YRu2Si2 (I4/mmm), Al substituting for Si, 1 in 10 / r2SCAN / ΔE_sub: 1.17 eV
AuInSeTe (R3m), Hg substituting for In, 1 in 7 / PBE / ΔE_sub: 0.34 eV
parascandolaite (KMgF3), Ag_{K}, 1/7 substitution / PBEsol / ΔE_sub: 4.33 eV
InBr (Cmcm, No. 63), Te_{Br}, 1/12 substitution / PET-MAD-S 1.6 (machine-learned potential) / ΔE_sub: 1.29 eV
Zn5S4Te (Cm, No. 8), P_{S} (site 2 of 4), 1/12 substitution / PET-OMat-S (machine-learned potential) / ΔE_sub: 1.62 eV
AlBSb2 (R3m, No. 160), Si_{B}, 1/7 substitution / LDA / ΔE_sub: -0.50 eV
CdHgTe2 (R3m, No. 160), Sb_{Hg}, 1/7 substitution / PET-OMat-S (machine-learned potential) / ΔE_sub: 0.95 eV
beta-CsCl, Se_{Cl}, 1/16 substitution / PET-OMat-S (machine-learned potential) / ΔE_sub: 3.12 eV
In2GaAlN4 (I-4, No. 82), Cd_{Ga}, 1/4 substitution / MACE-MPA-0 (machine-learned potential) / ΔE_sub: 2.77 eV
In2Ga3As3Sb2 (P1), Si substituting for Sb (next to 1 Ga and 3 In), 1 in 6 / r2SCAN (remark: doubtful) / ΔE_sub: 0.81 eV
GeSb2Te4 (R3m, No. 160), S_{Te} (next to 3 Sb), 1/16 substitution / PBE / ΔE_sub: 0.02 eV
SrPbTi2O6 (I4mm), Nb substituting for Ti, 1 in 6 / optB88-vdW (remark: doubtful: it includes the strain energy of another functional's geometry) / ΔE_sub: 1.19 eV
K2As2SnS6 (P-3), Si substituting for As, 1 in 6 / optB88-vdW / ΔE_sub: 0.12 eV
La2Si3O9 (P63/m, No. 176), Al_{Si}, 1/6 substitution / LDA / ΔE_sub: 2.49 eV
SnGeSiN4 (Pm), Bi substituting for Ge (site 1 of 2), 1 in 4 / PBE / ΔE_sub: 3.97 eV
GaAlO3, Sn_{Ga} in a sheet, 1/7 substitution / r2SCAN+rVV10 (remark: doubtful: it includes the strain energy of another functional's geometry) / ΔE_sub: 3.42 eV